Calculations on chloroaniline (C<sub>6</sub>H<sub>6</sub>ClN) (#14) with r²SCAN+rVV10 yield a shortest C–H bond length of 1.08 angstrom, a shortest C–N bond length of 1.33 angstrom and a shortest C–Cl bond length of 1.82 angstrom.

With r²SCAN, we obtain for VMn<sub>2</sub>Si<sub>6</sub> (#21) a shortest Mn–Si bond length of 2.45 angstrom and a shortest V–Si bond length of 2.48 angstrom.

With r²SCAN, we obtain for C15 CeNi<sub>2</sub> a d<sub>NN</sub>(Ni–Ni) of 2.52 angstrom and a shortest Ce–Ni bond length of 2.95 angstrom.

With r²SCAN, we obtain for TaMo (#65) a shortest Ta–Mo bond length of 2.75 angstrom.

Calculations on Ba<sub>2</sub>NiPdZn<sub>6</sub> (#225) with r²SCAN yield a shortest Ni–Zn bond length of 2.32 angstrom, a shortest Pd–Zn bond length of 2.48 angstrom and a shortest Ba–Zn bond length of 3.40 angstrom.

Calculations on SrZrSi3O9 (P-6c2) with r²SCAN yield a shortest Si–O bond length of 1.61 angstrom, a shortest Zr–O bond length of 2.09 angstrom and a shortest Sr–O bond length of 2.64 angstrom.

With r²SCAN, we obtain for FeRu<sub>5</sub>Al<sub>6</sub> (#71) a shortest Ru–Al bond length of 2.51 angstrom and a shortest Fe–Al bond length of 2.67 angstrom.

With r²SCAN, we obtain for Zr2V3Ge4 (P21/c) a shortest V–Ge bond length of 2.46 angstrom and a shortest Zr–Ge bond length of 2.73 angstrom.

Calculations on Rb11O5I (C2/m) with r²SCAN+rVV10 yield a shortest Rb–O bond length of 2.60 angstrom and a shortest Rb–I bond length of 3.67 angstrom.

Calculations on KPu<sub>2</sub>Br<sub>6</sub> (#162) with r²SCAN+U yield a shortest Pu–Br bond length of 2.96 angstrom and a shortest K–Br bond length of 3.32 angstrom.

Calculations on CsTl<sub>2</sub>F<sub>7</sub> (#65) with r²SCAN yield a shortest Tl–F bond length of 2.19 angstrom and a shortest Cs–F bond length of 3.06 angstrom.

With r²SCAN+rVV10, we obtain for Ba2InBi4 (I4/mmm) a shortest Ba–In bond length of 3.44 angstrom and a d<sub>NN</sub>(Bi–Bi) of 3.44 angstrom.

Calculations on Mg2Pt2Ge (C2/c) with r²SCAN yield a shortest Pt–Ge bond length of 2.47 angstrom and a shortest Mg–Pt bond length of 2.78 angstrom.

With r²SCAN, we obtain for Sc<sub>3</sub>NiAl<sub>3</sub>Si<sub>2</sub> (#189) a shortest Ni–Al bond length of 2.52 angstrom, a shortest Al–Si bond length of 2.56 angstrom and a shortest Sc–Ni bond length of 2.69 angstrom.

With r²SCAN, we obtain for MgZr<sub>4</sub>Pd<sub>5</sub> (#123) a shortest Mg–Pd bond length of 2.81 angstrom and a shortest Zr–Pd bond length of 2.84 angstrom.

With r²SCAN+rVV10, we obtain for Ba<sub>7</sub>AuBi<sub>2</sub>O<sub>2</sub> (#139) a shortest Ba–O bond length of 2.66 angstrom, a shortest Ba–Bi bond length of 3.56 angstrom and a shortest Ba–Au bond length of 3.76 angstrom.

Calculations on TlAg(SeO<sub>3</sub>)<sub>2</sub> (#15) with r²SCAN yield a shortest Se–O bond length of 1.69 angstrom, a shortest Tl–O bond length of 2.22 angstrom and a shortest Ag–O bond length of 2.38 angstrom.

Calculations on La6Bi2PTe3 (C2/m) with r²SCAN+rVV10 yield a shortest La–P bond length of 2.97 angstrom, a shortest La–Te bond length of 3.21 angstrom and a shortest La–Bi bond length of 3.22 angstrom.

Calculations on Mn<sub>3</sub>PdS<sub>6</sub> (#148) with r²SCAN yield a shortest Mn–S bond length of 2.38 angstrom and a shortest Pd–S bond length of 2.51 angstrom.

With r²SCAN+rVV10, we obtain for Rb<sub>2</sub>YbMgBi<sub>2</sub> (#115) a shortest Mg–Bi bond length of 3.10 angstrom, a shortest Yb–Bi bond length of 3.10 angstrom and a shortest Rb–Bi bond length of 3.84 angstrom.

Calculations on La4Si7 (C2221) with r²SCAN yield a d<sub>NN</sub>(Si–Si) of 2.35 angstrom and a shortest La–Si bond length of 3.11 angstrom.

Calculations on C<sub>11</sub>H<sub>9</sub>FN<sub>2</sub>O<sub>5</sub> (#2) with r²SCAN+rVV10 yield a shortest H–O bond length of 0.98 angstrom, a shortest H–N bond length of 1.02 angstrom, a shortest C–H bond length of 1.08 angstrom, a shortest C–O bond length of 1.23 angstrom, a shortest C–F bond length of 1.33 angstrom and a d<sub>NN</sub>(C–C) of 1.35 angstrom.

With r²SCAN, we obtain for Tl<sub>2</sub>AgAl<sub>3</sub>F<sub>12</sub> (#166) a shortest Al–F bond length of 1.77 angstrom, a shortest Ag–F bond length of 2.48 angstrom and a shortest Tl–F bond length of 2.63 angstrom.

Calculations on TlFe<sub>2</sub>AuI<sub>8</sub> (#12) with r²SCAN+U+rVV10 yield a shortest Fe–I bond length of 2.54 angstrom, a shortest Au–I bond length of 2.73 angstrom and a shortest Tl–I bond length of 3.41 angstrom.

Calculations on BaGa<sub>2</sub>Cl<sub>8</sub> (#13) with r²SCAN+rVV10 yield a shortest Ga–Cl bond length of 2.18 angstrom and a shortest Ba–Cl bond length of 3.14 angstrom.

With r²SCAN, we obtain for BaSr<sub>2</sub>Au<sub>9</sub> (#166) a d<sub>NN</sub>(Au–Au) of 2.85 angstrom, a shortest Sr–Au bond length of 3.32 angstrom and a shortest Ba–Au bond length of 3.33 angstrom.

Calculations on Pt<sub>2</sub>TiAl (#139) with r²SCAN yield a shortest Pt–Al bond length of 2.71 angstrom and a shortest Pt–Ti bond length of 2.71 angstrom.

Calculations on Cs<sub>2</sub>NpBr<sub>6</sub> (#225) with r²SCAN+U yield a shortest Np–Br bond length of 2.77 angstrom and a shortest Cs–Br bond length of 3.96 angstrom.

With r²SCAN+U, we obtain for low-temperature clinopyroxene LiCrSi<sub>2</sub>O<sub>6</sub> a shortest Si–O bond length of 1.59 angstrom, a shortest Cr–O bond length of 1.92 angstrom and a shortest Li–O bond length of 2.04 angstrom.

Calculations on Li3RuCl8 (C222) with r²SCAN yield a shortest Ru–Cl bond length of 2.29 angstrom and a shortest Li–Cl bond length of 2.32 angstrom.

With r²SCAN, we obtain for Bi<sub>2</sub>CuF<sub>11</sub> (#2) a shortest Cu–F bond length of 1.87 angstrom and a shortest Bi–F bond length of 2.00 angstrom.

Calculations on K<sub>2</sub>CaCl<sub>6</sub> (#12) with r²SCAN+rVV10 yield a d<sub>NN</sub>(Cl–Cl) of 2.10 angstrom, a shortest Ca–Cl bond length of 2.69 angstrom and a shortest K–Cl bond length of 3.02 angstrom.